Computed values

HSE06 predicts that monoclinic Ca2PCl (space group C2/c, monoclinic) has a theoretical band gap of 2.19 eV. HSE06 predicts that tetragonal RbKGa3 (space group I4/mmm, tetragonal) has a theoretical band gap of 0.57 eV. HSE06 gives tetragonal CsRb3S2 (space group P-4m2, tetragonal) a theoretical band gap of 2.84 eV. HSE06 predicts that C34H28N4 (space group C2/m) has a theoretical band gap of 1.60 eV.